Simulation summary

## GaAlP2 [P-4m2]
GGA-PBE results
unit cell dimension a: 3.895 angstrom
c-axis length: 5.500 angstrom
density: 3.157 g/cc
mean nearest-neighbor separation: 2.382 angstrom
minimum first-shell distance around Al: 2.380 angstrom
distance from Al to its farthest first-shell neighbor: 2.380 angstrom

## VSi [Amm2], uniaxial strain ε = -0.5% along [001]
GGA-PBE results
unit cell dimension a: 3.883 angstrom
lattice constant b: 2.999 angstrom
c-axis length: 4.528 angstrom
density: 4.977 g/cc
mean nearest-neighbor separation: 2.530 angstrom
minimum first-shell distance around Si: 2.530 angstrom

## HfTa2NbC4 [Cmmm], uniaxial strain ε = +1.5% along [100]
GGA-PBE results
unit cell dimension a: 6.485 angstrom
lattice constant b: 9.014 angstrom
c-axis length: 3.175 angstrom
density: 12.19 g/cc
mean nearest-neighbor separation: 2.249 angstrom
minimum first-shell distance around Hf: 2.269 angstrom

## FePtNi [P3m1], biaxial ε_∥ = +2%, (0001) plane
GGA-PBEsol results
unit cell dimension a: 2.693 angstrom
c-axis length: 6.162 angstrom
density: 13.28 g/cc
mean nearest-neighbor separation: 2.504 angstrom
minimum first-shell distance around Ni: 2.438 angstrom
distance from Ni to its farthest first-shell neighbor: 2.693 angstrom

## Ba2LaNbO6 [C2/m]
GGA-PBE results
unit cell dimension a: 10.60 angstrom
lattice constant b: 6.136 angstrom
c-axis length: 6.203 angstrom
density: 6.062 g/cc
mean nearest-neighbor separation: 2.197 angstrom
conventional-cell β: 125.1 deg

## Ti2NbCN2 [Amm2], biaxial ε_∥ = -0.5%, (100) plane
r²SCAN results
unit cell dimension a: 4.341 angstrom
lattice constant b: 4.308 angstrom
c-axis length: 12.92 angstrom
density: 6.288 g/cc
mean nearest-neighbor separation: 2.125 angstrom
minimum first-shell distance around C: 2.117 angstrom

## ordered Ga1.5Al0.5NAs [P3m1], at 10 GPa
GGA-PBE results
unit cell dimension a: 3.497 angstrom
c-axis length: 11.85 angstrom
density: 5.478 g/cc
mean nearest-neighbor separation: 2.046 angstrom
minimum first-shell distance around N: 1.861 angstrom
distance from N to its farthest first-shell neighbor: 2.079 angstrom

## TaSbO5 [I4mm], at 1.5 GPa
GGA-PBE results
unit cell dimension a: 5.314 angstrom
c-axis length: 9.209 angstrom
density: 4.888 g/cc
mean nearest-neighbor separation: 1.901 angstrom
minimum first-shell distance around O: 1.860 angstrom
distance from O to its farthest first-shell neighbor: 1.930 angstrom

## FePI [Pmn21], uniaxial strain ε = +1% along [010]
GGA-PBEsol results
unit cell dimension a: 3.529 angstrom
c-axis length: 5.854 angstrom
density: 6.663 g/cc
mean nearest-neighbor separation: 2.355 angstrom
average Poisson strain: -0.237 %

## ordered SrTi0.5Hf0.5O3 [Amm2], biaxial ε_∥ = +1%, (001) plane
GGA-PBE results
unit cell dimension a: 8.081 angstrom
lattice constant b: 5.823 angstrom
c-axis length: 5.777 angstrom
density: 6.079 g/cc
mean nearest-neighbor separation: 2.093 angstrom
minimum first-shell distance around Sr: 2.667 angstrom

## Pd5CoSn2 [Pmm2], at 2.5 GPa
GGA-PBE results
unit cell dimension a: 4.600 angstrom
lattice constant b: 5.711 angstrom
c-axis length: 4.802 angstrom
density: 10.90 g/cc
mean nearest-neighbor separation: 2.755 angstrom

## rock-salt ZrN [Fm-3m]
GGA-PBEsol results
unit cell dimension a: 4.552 angstrom
density: 7.410 g/cc
mean nearest-neighbor separation: 2.276 angstrom
minimum first-shell distance around Zr: 2.276 angstrom
distance from Zr to its farthest first-shell neighbor: 2.276 angstrom
experiment: a = 4.578 Å (fcc), density = 7.3 g/cm³ (cubic, 293 K)

## ordered Ta2.5Nb0.5VC4 [P2/m], uniaxial strain ε = +1% along [100]
r²SCAN results
unit cell dimension a: 6.287 angstrom
lattice constant b: 3.115 angstrom
c-axis length: 8.785 angstrom
density: 11.54 g/cc
mean nearest-neighbor separation: 2.185 angstrom
minimum first-shell distance around Nb: 2.205 angstrom

## PdCoOS [R3m], biaxial ε_∥ = +2%, (11-20) plane
GGA-PBEsol results
unit cell dimension a: 3.047 angstrom
c-axis length: 19.45 angstrom
density: 6.941 g/cc
mean nearest-neighbor separation: 2.036 angstrom
distance from O to its farthest first-shell neighbor: 2.031 angstrom
strain along the (11-20) plane normal: -2.017 %

## Cu2CdSnO4 [C2/m], biaxial ε_∥ = +1.5%, (001) plane
r²SCAN results
unit cell dimension a: 11.97 angstrom
lattice constant b: 3.307 angstrom
c-axis length: 5.860 angstrom
density: 6.179 g/cc
mean nearest-neighbor separation: 1.932 angstrom
minimum first-shell distance around Sn: 2.043 angstrom

## FeTi2S3Se [Cm]
GGA-PBEsol results
unit cell dimension a: 12.32 angstrom
lattice constant b: 3.342 angstrom
c-axis length: 5.738 angstrom
density: 5.123 g/cc
mean nearest-neighbor separation: 2.322 angstrom
conventional-cell β: 116.3 deg

## SnPt2Se6 [P-3m1], biaxial ε_∥ = +3%, (0001) plane
r²SCAN+D3(BJ) results
unit cell dimension a: 3.870 angstrom
c-axis length: 15.91 angstrom
density: 7.908 g/cc
mean nearest-neighbor separation: 2.606 angstrom
minimum first-shell distance around Se: 2.544 angstrom
distance from Se to its farthest first-shell neighbor: 2.727 angstrom

## Ni3GeSi2 [Pmm2], biaxial ε_∥ = +1%, (001) plane
GGA-PBE results
unit cell dimension a: 3.205 angstrom
lattice constant b: 3.291 angstrom
c-axis length: 14.20 angstrom
density: 6.761 g/cc
mean nearest-neighbor separation: 2.336 angstrom
minimum first-shell distance around Ni: 2.300 angstrom

## InBP2 [P-4m2], biaxial ε_∥ = +4.5%, (001) plane
r²SCAN results
unit cell dimension a: 3.755 angstrom
c-axis length: 10.72 angstrom
density: 4.123 g/cc
mean nearest-neighbor separation: 2.270 angstrom
minimum first-shell distance around In: 2.481 angstrom
distance from In to its farthest first-shell neighbor: 2.507 angstrom

## ordered Hf0.75Ti0.25O2 [P4/mmm]
GGA-PBE results
unit cell dimension a: 3.563 angstrom
c-axis length: 10.07 angstrom
density: 9.236 g/cc
mean nearest-neighbor separation: 2.174 angstrom
minimum first-shell distance around Ti: 2.150 angstrom
distance from Ti to its farthest first-shell neighbor: 2.150 angstrom

## TiAl [P4/nmm]
r²SCAN results
unit cell dimension a: 2.831 angstrom
c-axis length: 8.145 angstrom
density: 3.807 g/cc
mean nearest-neighbor separation: 2.830 angstrom
experiment: TiAl (P4/mmm): density = 3.9 g/cm³

## Mn2AlO4 [Imma]
GGA-PBE results
unit cell dimension a: 6.070 angstrom
lattice constant b: 6.072 angstrom
c-axis length: 8.059 angstrom
density: 4.491 g/cc
mean nearest-neighbor separation: 1.866 angstrom
minimum first-shell distance around Mn: 1.995 angstrom

## MgZnAl4O8 [Cm], -0.75% biaxial strain in the (001) plane
r²SCAN results
unit cell dimension a: 16.80 angstrom
lattice constant b: 3.036 angstrom
c-axis length: 5.323 angstrom
density: 4.003 g/cc
mean nearest-neighbor separation: 1.883 angstrom
minimum first-shell distance around Al: 1.762 angstrom

## HoNiSi [Pnma]
GGA-PBE results
unit cell dimension a: 6.827 angstrom
lattice constant b: 4.149 angstrom
c-axis length: 7.118 angstrom